First-principles data

compound	case	theory	remark	binding energy of occupied level 2 (counted from the highest, with levels of like energy grouped) [eV]	binding energy of occupied level 3 (counted from the highest, with levels of like energy grouped) [eV]	binding energy of occupied level 4 (counted from the highest, with levels of like energy grouped) [eV]	binding energy of occupied level 5 (counted from the highest, with levels of like energy grouped) [eV]	binding energy of occupied level 6 (counted from the highest, with levels of like energy grouped) [eV]	binding energy of occupied level 7 (counted from the highest, with levels of like energy grouped) [eV]
gaseous SbH2(vinyl)	name: dihydrido(vinyl)antimony	G0W0@ωB97X-D3(BJ)//ωB97X-D3(BJ)	not checked against measurements	10.4	11.3	12.3	14.2	15.8	17.9
gaseous GaHMeCl	name: chlorohydrido(methyl)gallium	G0W0@ωB97X-D3(BJ)//ωB97X-D3(BJ)	not checked against measurements	11.6	11.9	12.2	14.6	15.4	22.6
gaseous Al(CF3)Cl2	name: dichloro(trifluoromethyl)aluminium	G0W0@ωB97X-D3(BJ)//ωB97X-D3(BJ)	not checked against measurements	12.7	13.3	13.4	14.3	15.2	15.8
gaseous AlH2(NEtMe)	name: (ethylmethylamido)dihydridoaluminium	G0W0@ωB97X-D3(BJ)//ωB97X-D3(BJ)	not checked against measurements	11.2	11.6	12.5	13.1	13.4	13.9
gaseous Sn(SiH3)2	name: bis(silyl)tin	G0W0@ωB97X-D3(BJ)//ωB97X-D3(BJ)	not checked against measurements	9.1	12.2	12.6	14.3	17.3	18.1
gaseous SnCl4(PMe3)	name: tetrachloro(trimethylphosphine)tin	G0W0@ωB97X-D3(BJ)//ωB97X-D3(BJ)	not checked against measurements	10.8	11.3	11.7	13.1	13.2	13.5
gaseous ZnH(SMe)	name: hydrido(methanethiolato)zinc	G0W0@ωB97X-D3(BJ)//ωB97X-D3(BJ)	not checked against measurements	10.1	12.0	12.7	15.0	15.1	17.4
gaseous ZnMe(OPh)	name: methyl(phenoxo)zinc	G0W0@ωB97X-D3(BJ)//ωB97X-D3(BJ)	not checked against measurements	9.0	10.5	11.4	12.4	13.6	13.8
gaseous ZnMe(dmp)	name: (3-dimethylaminopropyl)(methyl)zinc	G0W0@ωB97X-D3(BJ)//ωB97X-D3(BJ)	not checked against measurements	8.9	10.8	11.6	11.9	12.8	13.1
gaseous TeH(tBu)	name: (tert-butyl)hydridotellurium	G0W0@ωB97X-D3(BJ)//ωB97X-D3(BJ)	not checked against measurements	9.9	11.7	12.2	13.4	14.0	15.4
gaseous Sb(SiMe3)3	name: tris(trimethylsilyl)antimony	G0W0@ωB97X-D3(BJ)//ωB97X-D3(BJ)	not checked against measurements	8.8	10.8	11.0	13.5	13.7	14.1
gaseous SbFBr2	name: dibromofluoroantimony	G0W0@ωB97X-D3(BJ)//ωB97X-D3(BJ)	not checked against measurements	10.9	11.1	11.5	12.1	12.9	15.1